At the r2SCAN with HSE06 band edges level, the Co_Ga defect in cubic AlGa₇As₈ in F4̄3m, No. 216 (ordered alloy, Wyckoff position 4a, coordinated by 4 As at an average distance of 2.46 Å) (remark: a further charge may be stable; this method missed its lab check) shows a highest stable charge of 0.00 e and a lowest stable charge of -1 e.
According to r2SCAN with HSE06 band edges, the Cu_Al defect in cubic Al₃GaP₄ in P4̄3m, No. 215 (chemically ordered alloy) (remark: this method missed its lab check) has a highest stable charge of 1 e and a lowest stable charge of -2 e.